Simulation summary

1. tetragonal Ge4 Ir1 La2 Ni3 (space group P-4m2), iridium-193 Mössbauer spectra: r2SCAN Ir Mössbauer shift δ (w.r.t. Ir metal) 0.06 mm/s